Simulation summary

- S at the coincidence interface of Ir(111) with N-terminated wurtzite AlN(000-1), most stable site, one solute atom per 0.77 nm², matched at 4:3 surface cells, rotated by 30°, AlN strained by 1% and 1%: r2SCAN meta-GGA (remark: an idealized interface, with no sites tried inside the AlN) shortest S-Ir distance from the solute 2.26 Å, shortest S-N distance from the solute 2.90 Å, Bader charge of the S solute -0.24 e, Voronoi volume of the S solute 14.6 Å³